DFT results

compound  space group  system  functional  remark  result
LiMg2Pt  R-3m  under +2% of biaxial strain in the (111) plane  LDA+SOC  -  near-Fermi-level density of states (DOS, window half-width ≈ 0.4 eV) 0.354 states/eV per atom
VNbO4  Imm2, No. 44  nitrogen substituting for oxygen (N_O) (next to 1 Nb and 1 V), 25% N  GGA-PBEsol  -  near-Fermi-level density of states (DOS, window half-width ≈ 0.4 eV) 0.342 states/eV per atom; spin polarisation near the Fermi level 70.91 %; total spin magnetic moment of the cell 1 μB; maximum spin magnetic moment on a single atom 0.611 μB
TaWSe2Te2  P3m1, No. 156  iodine substituting for tellurium (I_Te) (next to 3 W), 25% I  rev-vdW-DF2  -  near-Fermi-level density of states (DOS, window half-width ≈ 0.4 eV) 0.637 states/eV per atom
Ti2GaAl  Pmmm, No. 47  -  GGA-PBE  -  near-Fermi-level density of states (DOS, window half-width ≈ 0.4 eV) 0.818 states/eV per atom
GeAlAsSe  P4/mmm, No. 123  neutral arsenic-on-germanium antisite defect (As_Ge), 32-atom cell  GGA-PBE  -  near-Fermi-level density of states (DOS, window half-width ≈ 0.4 eV) 0.238 states/eV per atom
Hf3TaNb2C6  P-3m1, No. 164  -  GGA-PBE  -  near-Fermi-level density of states (DOS, window half-width ≈ 0.4 eV) 0.296 states/eV per atom
WCrSi4  C2/m  -  r²SCAN+rVV10  -  near-Fermi-level density of states (DOS, window half-width ≈ 0.4 eV) 0.119 states/eV per atom
MoN (molybdenum mononitride)  P63/mmc, No. 194  bismuth substituting for molybdenum (Bi_Mo) (site 1 of 2), 1 in 16  GGA-PBEsol  -  near-Fermi-level density of states (DOS, window half-width ≈ 0.4 eV) 0.415 states/eV per atom
Ge4SiC  P3m1, No. 156  neutral silicon-on-carbon antisite defect (Si_C), 24-atom cell  GGA-PBE  -  near-Fermi-level density of states (DOS, window half-width ≈ 0.4 eV) 0.113 states/eV per atom
TaMo3N4  P-6m2, No. 187  -  revPBE  -  near-Fermi-level density of states (DOS, window half-width ≈ 0.4 eV) 0.353 states/eV per atom
TaWCo6  P-6m2, No. 187  -  GGA-PBE  -  near-Fermi-level density of states (DOS, window half-width ≈ 0.4 eV) 0.900 states/eV per atom; spin polarisation near the Fermi level -10.23 %; maximum spin magnetic moment on a single atom 0.386 μB
pyrite-type gold diantimonide  -  bismuth substituting for antimony (Bi_Sb), 1 in 16  GGA-PBE  -  near-Fermi-level density of states (DOS, window half-width ≈ 0.4 eV) 0.431 states/eV per atom
CuAl4  I4/mmm  Fe substituting for Cu, 1 in 5  GGA-PBE  doubtful  near-Fermi-level density of states (DOS, window half-width ≈ 0.4 eV) 0.371 states/eV per atom
tetragonal diiron arsenide  P4/nmm, No. 129  neutral arsenic monovacancy (V_As), 24-atom cell  revTPSS  -  near-Fermi-level density of states (DOS, window half-width ≈ 0.4 eV) 0.835 states/eV per atom; spin polarisation near the Fermi level -39.86 %; total spin magnetic moment of the cell 30.74 μB; maximum spin magnetic moment on a single atom 2.692 μB
trigonal GST124  -  neutral tellurium-on-germanium antisite defect (Te_Ge), 28-atom cell  optB88-vdW  -  near-Fermi-level density of states (DOS, window half-width ≈ 0.4 eV) 0.500 states/eV per atom
HfTiCO  R3m, No. 160  neutral hafnium monovacancy (V_Hf), 28-atom cell  rSCAN  -  near-Fermi-level density of states (DOS, window half-width ≈ 0.4 eV) 0.317 states/eV per atom